Computed values

We ran ωB97M-V/SMD//B3LYP-D4 on the first transition state in the aqueous cleavage of the Si-O bond of SiH2(OSiH3)-OSiH3 (a cluster model of hydrogen silsesquioxane) by OH⁻ (3 further explicit waters, etchant at 1 mol/L, associative path; at this point: Si-O forms and H transfer) and found that its WBI of the Si–O bond to the leaving group is 0.67, its q_IAO(central Si) is 1.34 e, its intrinsic atomic orbital (IAO) charge of the departing oxygen is -1.01 e and its Wiberg index of the developing Si···O bond is 0.27.

We ran ωB97M-V/SMD//B3LYP-D4 on the second intermediate in the aqueous cleavage of the Si-O bond of Si(OH)2-O in the ring Si(OH)2O(Si(OH)2O)3 (a cluster model of SiO2) by HF (3 further explicit waters, etchant at 1 mol/L, associative path; at this point: adduct) and found that its WBI of the Si–O bond to the leaving group is 0.55, its q_IAO(central Si) is 1.93 e, its intrinsic atomic orbital (IAO) charge of the departing oxygen is -1.03 e and its Wiberg bond index of the newly formed Si–F bond is 0.47.

We ran ωB97M-V/SMD//B3LYP-D4 on the intermediate in the aqueous cleavage of the Si-O bond of Si(OH)2-O in the ring Si(OH)2O(Si(OH)2O) (a cluster model of strained SiO2) by OH⁻ (3 further explicit waters, etchant at 1 mol/L, associative path; at this point: adduct) and found that its WBI of the Si–O bond to the leaving group is 0.40, its q_IAO(central Si) is 1.88 e and its intrinsic atomic orbital (IAO) charge of the departing oxygen is -1.05 e.

When IM2 (aqueous Si–O cleavage by H2F3⁻, Si(OH)F2-OSiH3 cluster model of SiO2) (3 further explicit waters, etchant at 1 mol/L, associative path; at this point: adduct) is calculated with ωB97M-V/SMD//B3LYP-D4, the WBI of the Si–O bond to the leaving group is 0.68, the q_IAO(central Si) is 2.02 e and the intrinsic atomic orbital (IAO) charge of the departing oxygen is -1.02 e.

When the second transition state for Si–O bond cleavage in Si(OH)3-OSiH3 (SiO2 cluster model) by NH3 in aqueous solution (3 further explicit waters, etchant at 1 mol/L, associative path; at this point: Si-O breaks) is calculated with ωB97M-V/SMD//B3LYP-D4, the WBI of the Si–O bond to the leaving group is 0.13, the q_IAO(central Si) is 1.90 e and the intrinsic atomic orbital (IAO) charge of the departing oxygen is -1.06 e.

When the transition state in the aqueous cleavage of the Si-O bond of Si(CH3)3-OSiH3 (a cluster model of a low-k organosilicate) by water (helped by NH4⁺) (3 further explicit waters, etchant at 1 mol/L, direct path with no adduct; at this point: Si-O forms, Si-O breaks and H transfer) is calculated with ωB97M-V/SMD//B3LYP-D4, the WBI of the Si–O bond to the leaving group is 0.21, the q_IAO(central Si) is 1.51 e, the intrinsic atomic orbital (IAO) charge of the departing oxygen is -0.90 e and the Wiberg index of the developing Si···O bond is 0.45.

We ran ωB97M-V/SMD//B3LYP-D4 on the first transition state (TS1) for HF2⁻ attack on Si(OH)F2-OSi(OH)3 (a cluster representing SiO2) leading to Si–O bond rupture in water (3 further explicit waters, etchant at 1 mol/L, associative path; at this point: Si-F forms and H transfer) and found that its WBI of the Si–O bond to the leaving group is 0.75, its q_IAO(central Si) is 2.03 e, its intrinsic atomic orbital (IAO) charge of the departing oxygen is -1.02 e and its Wiberg index of the developing Si···F bond is 0.20.

When the second transition state in the aqueous cleavage of the Si-O bond of Si(OSiH3)F2-OSiH3 (a cluster model of SiO2) by water (helped by F⁻) (3 further explicit waters, etchant at 1 mol/L, associative path; at this point: H transfer) is calculated with ωB97M-V/SMD//B3LYP-D4, the WBI of the Si–O bond to the leaving group is 0.68, the q_IAO(central Si) is 1.95 e and the intrinsic atomic orbital (IAO) charge of the departing oxygen is -1.03 e.

When the third intermediate in the aqueous cleavage of the Si-O bond of Si(OSiH3)F2-OSiH3 (a cluster model of SiO2) by F⁻ with NH4⁺ (3 further explicit waters, etchant at 1 mol/L, its parts already together, associative path; at this point: adduct) is calculated with ωB97M-V/SMD//B3LYP-D4, the WBI of the Si–O bond to the leaving group is 0.55, the q_IAO(central Si) is 1.93 e and the intrinsic atomic orbital (IAO) charge of the departing oxygen is -1.01 e.

We ran ωB97M-V/SMD//B3LYP-D4 on the second transition state in the aqueous cleavage of the Si-O bond of Si(OH)3-OSi(OH)3 (a cluster model of SiO2) by HO2⁻ (keeping its O-O bond) (3 further explicit waters, etchant at 1 mol/L, associative path; at this point: Si-O breaks) and found that its WBI of the Si–O bond to the leaving group is 0.22, its q_IAO(central Si) is 1.88 e and its intrinsic atomic orbital (IAO) charge of the departing oxygen is -1.05 e.

We ran ωB97M-V/SMD//B3LYP-D4 on the second transition state in the aqueous cleavage of the Si-O bond of Si(OSi(OH)3)2(OH)-OSi(OH)3 (a cluster model of SiO2) by water (3 further explicit waters, in pure water, associative path; at this point: Si-O breaks and H transfer) and found that its WBI of the Si–O bond to the leaving group is 0.38, its q_IAO(central Si) is 1.88 e and its intrinsic atomic orbital (IAO) charge of the departing oxygen is -0.92 e.

When the first intermediate on the reaction path for Si–O cleavage by OH⁻(aq) in SiO2 modeled as the SiF3-OSi(OH)2F cluster (3 further explicit waters, etchant at 1 mol/L, associative path; at this point: adduct) is calculated with ωB97M-V/SMD//B3LYP-D4, the WBI of the Si–O bond to the leaving group is 0.72, the q_IAO(central Si) is 2.04 e and the intrinsic atomic orbital (IAO) charge of the departing oxygen is -1.03 e.

When the first transition state in the aqueous cleavage of the Si-O bond of Si(OH)3-OSi(OH)3 (a cluster model of SiO2) by acetic acid (3 further explicit waters, etchant at 1 mol/L, associative path; at this point: Si-O forms) is calculated with ωB97M-V/SMD//B3LYP-D4, the WBI of the Si–O bond to the leaving group is 0.66, the q_IAO(central Si) is 1.88 e, the intrinsic atomic orbital (IAO) charge of the departing oxygen is -1.02 e and the Wiberg index of the developing Si···O bond is 0.30.

When the intermediate in the aqueous cleavage of the Si-O bond of Si(CH3)-O at a corner of the cage Si4O6, whose other corners bear H (a cluster model of a low-k organosilicate) by HF with H3O⁺ (3 further explicit waters, etchant at 1 mol/L, its parts already together, associative path; at this point: adduct) is calculated with ωB97M-V/SMD//B3LYP-D4, the WBI of the Si–O bond to the leaving group is 0.54, the q_IAO(central Si) is 1.78 e, the intrinsic atomic orbital (IAO) charge of the departing oxygen is -1.04 e and the Wiberg bond index of the newly formed Si–F bond is 0.40.

We ran ωB97M-V/SMD//B3LYP-D4 on the second transition state in the aqueous cleavage of the Si-O bond of Si(OH)2F-OSi(OH)3 (a cluster model of SiO2) by HO2⁻ (keeping its O-O bond) (3 further explicit waters, etchant at 1 mol/L, associative path; at this point: Si-O breaks) and found that its WBI of the Si–O bond to the leaving group is 0.21, its q_IAO(central Si) is 1.93 e and its intrinsic atomic orbital (IAO) charge of the departing oxygen is -1.03 e.

When the second transition state in the aqueous cleavage of the Si-O bond of Si(OH)F2-OH by acid hydrolysis with H3O⁺ (3 further explicit waters, etchant at 1 mol/L, associative path; at this point: H transfer) is calculated with ωB97M-V/SMD//B3LYP-D4, the WBI of the Si–O bond to the leaving group is 0.62, the q_IAO(central Si) is 2.01 e and the intrinsic atomic orbital (IAO) charge of the departing oxygen is -0.77 e.

We ran ωB97M-V/SMD//B3LYP-D4 on the second transition state in the aqueous cleavage of the Si-O bond of Si(OH)3-OSiH3 (a cluster model of SiO2) by water (helped by F⁻) (3 further explicit waters, etchant at 1 mol/L, associative path; at this point: Si-O breaks and H transfer) and found that its WBI of the Si–O bond to the leaving group is 0.37, its q_IAO(central Si) is 1.86 e and its intrinsic atomic orbital (IAO) charge of the departing oxygen is -0.92 e.

We ran ωB97M-V/SMD//B3LYP-D4 on the intermediate in the aqueous cleavage of the Si-O bond of Si(CH3)(OH)2-OSiH3 (a cluster model of a low-k organosilicate) by water (3 further explicit waters, in pure water, associative path; at this point: adduct) and found that its WBI of the Si–O bond to the leaving group is 0.53, its q_IAO(central Si) is 1.76 e and its intrinsic atomic orbital (IAO) charge of the departing oxygen is -1.05 e.

When intermediate 2 of the aqueous Si(OH)2F-OSi(OH)3 + H2SO4 reaction (Si-O bond breaking, cluster model of SiO2) (3 further explicit waters, etchant at 1 mol/L, its parts already together, associative path; at this point: adduct) is calculated with ωB97M-V/SMD//B3LYP-D4, the WBI of the Si–O bond to the leaving group is 0.33, the q_IAO(central Si) is 1.94 e and the intrinsic atomic orbital (IAO) charge of the departing oxygen is -0.85 e.

We ran ωB97M-V/SMD//B3LYP-D4 on the second transition state in the aqueous cleavage of the Si-O bond of Si(OH)3-OGe(OH)3 (a cluster model of SiGe's oxide) by OH⁻ (3 further explicit waters, etchant at 1 mol/L, associative path; at this point: Si-O breaks) and found that its WBI of the Si–O bond to the leaving group is 0.25, its q_IAO(central Si) is 1.88 e and its intrinsic atomic orbital (IAO) charge of the departing oxygen is -0.99 e.

When the intermediate in the aqueous cleavage of the Si-O bond of Si(OSiH3)(OH)2-OH (a cluster model of SiO2) by F⁻ (3 further explicit waters, etchant at 1 mol/L, associative path; at this point: adduct) is calculated with ωB97M-V/SMD//B3LYP-D4, the WBI of the Si–O bond to the leaving group is 0.69, the q_IAO(central Si) is 1.90 e, the intrinsic atomic orbital (IAO) charge of the departing oxygen is -0.91 e and the Wiberg bond index of the newly formed Si–F bond is 0.46.

We ran ωB97M-V/SMD//B3LYP-D4 on the third transition state in the aqueous cleavage of the Si-O bond of Si(OH)-O at a corner of the prism Si6O9, on the edge between its two triangles, whose other corners bear H (a cluster model of SiO2) by water (helped by H3PO4) (3 further explicit waters, etchant at 1 mol/L, associative path; at this point: Si-O breaks and 3 H transfers) and found that its WBI of the Si–O bond to the leaving group is 0.32, its q_IAO(central Si) is 1.87 e and its intrinsic atomic orbital (IAO) charge of the departing oxygen is -0.93 e.

When the first transition state in the aqueous cleavage of the Si-O bond of SiH2(OH)-OSiH3 (a cluster model of hydrogen silsesquioxane) by water (3 further explicit waters, in pure water, associative path; at this point: Si-O forms and 2 H transfers) is calculated with ωB97M-V/SMD//B3LYP-D4, the WBI of the Si–O bond to the leaving group is 0.53, the q_IAO(central Si) is 1.36 e, the intrinsic atomic orbital (IAO) charge of the departing oxygen is -1.06 e and the Wiberg index of the developing Si···O bond is 0.50.

When the second intermediate in the aqueous cleavage of the Si-O bond of SiF2-O in the ring SiF2O(SiH2O) (a cluster model of strained SiO2) by water (3 further explicit waters, in pure water, associative path; at this point: adduct) is calculated with ωB97M-V/SMD//B3LYP-D4, the WBI of the Si–O bond to the leaving group is 0.66, the q_IAO(central Si) is 1.96 e and the intrinsic atomic orbital (IAO) charge of the departing oxygen is -1.05 e.

We ran ωB97M-V/SMD//B3LYP-D4 on aqueous Si(CH3)2(OH)-OSiH3 (before any attack on the bond shown by the dash) and found that its WBI of the Si–O bond to the leaving group is 0.71, its q_IAO(central Si) is 1.73 e, its intrinsic atomic orbital (IAO) charge of the departing oxygen is -1.01 e, its HOMO eigenvalue is -10.404 eV and its E_LUMO (possibly a diffuse state) is 0.868 eV.

We ran ωB97M-V/SMD//B3LYP-D4 on the first intermediate in the aqueous cleavage of the Si-O bond of SiH2(OH)-OSiH3 (a cluster model of hydrogen silsesquioxane) by HF with H3O⁺ (3 further explicit waters, etchant at 1 mol/L, its parts already together, associative path; at this point: adduct) and found that its WBI of the Si–O bond to the leaving group is 0.65, its q_IAO(central Si) is 1.40 e, its intrinsic atomic orbital (IAO) charge of the departing oxygen is -0.99 e and its Wiberg bond index of the newly formed Si–F bond is 0.50.

When the TS3 structure on the aqueous-phase pathway for Si–O scission of Si(OSiH3)2F-OSiH3 (a molecular model of SiO2) by the HF2⁻ anion (3 further explicit waters, etchant at 1 mol/L, associative path; at this point: Si-O breaks) is calculated with ωB97M-V/SMD//B3LYP-D4, the WBI of the Si–O bond to the leaving group is 0.09, the q_IAO(central Si) is 1.96 e and the intrinsic atomic orbital (IAO) charge of the departing oxygen is -0.90 e.

We ran ωB97M-V/SMD//B3LYP-D4 on the second transition state in the aqueous cleavage of the Si-O bond of Si(OH)3-OH by HF2⁻ with NH4⁺ (3 further explicit waters, etchant at 1 mol/L, its parts already together, associative path; at this point: H transfer) and found that its WBI of the Si–O bond to the leaving group is 0.48, its q_IAO(central Si) is 1.92 e and its intrinsic atomic orbital (IAO) charge of the departing oxygen is -0.81 e.

We ran ωB97M-V/SMD//B3LYP-D4 on the transition state in the aqueous cleavage of the Si-O bond of Si(CH3)2(OH)-OH (a cluster model of a low-k organosilicate) by H3PO4 (3 further explicit waters, etchant at 1 mol/L, direct path with no adduct; at this point: Si-O forms, Si-O breaks and 2 H transfers) and found that its WBI of the Si–O bond to the leaving group is 0.49, its q_IAO(central Si) is 1.68 e, its intrinsic atomic orbital (IAO) charge of the departing oxygen is -0.71 e and its Wiberg index of the developing Si···O bond is 0.16.

We ran ωB97M-V/SMD//B3LYP-D4 on the fourth transition state in the aqueous cleavage of the Si-O bond of Si(OH)F2-OSi(OH)3 (a cluster model of SiO2) by acid hydrolysis with H3O⁺ (3 further explicit waters, etchant at 1 mol/L, associative path; at this point: Si-O breaks) and found that its WBI of the Si–O bond to the leaving group is 0.23, its q_IAO(central Si) is 2.02 e and its intrinsic atomic orbital (IAO) charge of the departing oxygen is -0.89 e.

When the first intermediate in the aqueous cleavage of the Si-O bond of Si(OH)-O at a corner of the prism Si6O9, on the edge between its two triangles, whose other corners bear H (a cluster model of SiO2) by water (3 further explicit waters, in pure water, associative path; at this point: adduct) is calculated with ωB97M-V/SMD//B3LYP-D4, the WBI of the Si–O bond to the leaving group is 0.65, the q_IAO(central Si) is 1.88 e and the intrinsic atomic orbital (IAO) charge of the departing oxygen is -1.01 e.

We ran ωB97M-V/SMD//B3LYP-D4 on the third transition state in the aqueous cleavage of the Si-O bond of SiH-O at a corner of the cage Si4O6, whose other corners bear H (a cluster model of hydrogen silsesquioxane) by OH⁻ (3 further explicit waters, etchant at 1 mol/L, associative path; at this point: Si-O breaks) and found that its WBI of the Si–O bond to the leaving group is 0.28, its q_IAO(central Si) is 1.59 e and its intrinsic atomic orbital (IAO) charge of the departing oxygen is -1.05 e.